Simulation summary

According to r2SCAN, Y,V-codoped polar orthorhombic HfO2 (Pca2₁) with 6.25% Y and 6.25% V on the cation sites (stress-free, single Hf28Y2V2O64 special quasirandom structure, collective polarization reversal through the Pbcm intermediate with oxygen crossing the cation planes) (remark: the same calculation in r2SCAN+rVV10 missed its lab check; real films switch at far lower fields) has an intrinsic coercive field from the path's steepest slope (forward) of 14.9 MV/cm and an intrinsic coercive field from the path's steepest slope (backward) of 12.6 MV/cm.
At the HSE06 level, interstitial Mn in B4C (Cm) (remark: a lower state may be missing; this method missed its lab check on levels) shows an emission width at 300 K (hole capture at charge 0) of 0.35 eV.
According to PBEsol, zinc blende Al0.67Sc0.33N with Mg on 8.33% of the cation sites and Si on 8.33% of the cation sites (stress-free, one quasi-random Al24Sc16Si4Mg4N48 cell) (remark: not checked against measurements) has a lattice constant a of 4.540 Å.
According to rev-vdW-DF2//r2SCAN+rVV10, the etch step PF3(g) → F (on 2 Mg) + PF2 (on 2 Mg and 1 O), with the surface's Mg-O parted (PF3 breaking its P-F bond) on clean MgO(100) (supercell cross-section 1.41 nm²) (remark: not checked against measurements; the product is barely a minimum) has a reaction energy (from the separated reactants to the product) of -0.19 eV.
At the DD-PBE0 on HSE06 geometries level, Li on Al's site next to a vacancy of N in wurtzite AlN (P63mc) (charge +2, spin 1/2, about Cs symmetry, nucleus: Al with 4 N at 1.89 to 1.90 Å, 2.87 Å from the atom with the most spin) (remark: the isotropic part lacks core polarization) shows an isotropic ²⁷Al hyperfine coupling a of 8.23 MHz and an axial ²⁷Al hyperfine coupling b (A∥ = a + 2b) of 0.43 MHz.
At the rev-vdW-DF2 level, the band of the wag of CH2 bonded to C and Si (mixed with the rock of CH3 bonded to C; one mode per cell) at the reacting site after the step O-H* + Si(nPr)Cl3 → O-Si(nPr)Cl2* + HCl on hydroxylated monoclinic HfO2(-111) slab carrying 2.3 bridging and 2.3 terminal OH groups per square nanometer (supercell cross-section 1.3 nm²) (remark: such values missed their lab check in r2SCAN+rVV10; the product may have lower forms) shows a harmonic wavenumber of 1179 cm-1.
According to r2SCAN+rVV10, the reaction Ti(NMe2)4 → Ti(NMe2)3* + NMe2* (dissociative adsorption) on unpassivated Ni(111) surface (periodic surface cell, 0.83 nm²) (remark: crowded by its periodic images) has a Bader charge of the reacting Ti atom at the transition state of 1.92 e and a Bader charge of the reacting N atom at the transition state of -1.09 e.
At the r2SCAN+rVV10//rev-vdW-DF2 level, the reaction (CH3)2NNH2* → N(CH3)2* + NH2* on Ir(111) precovered with 2.5 Me-amd per nm² (1.61 nm² cell, Me-amd: N,N'-dimethylacetamidinate) (remark: the same calculation in rev-vdW-DF2 missed its lab check on clean surfaces' barriers) shows an activation barrier from the adsorbed reactant of 0.21 eV.